Simulation summary

Compound	Space group	Method	Intrinsic resistivity at 300 K [μΩ-cm]
ZrSc2In	No. 123	r2SCAN meta-GGA	42.5